First-principles data

compound & symmetry & system & method & density of states within about 0.2 eV of the Fermi level [states/eV per atom] \\
\hline
Zr3Ga7 & C2/m & (100) surface, 15.0 Å film & WC & 0.412 \\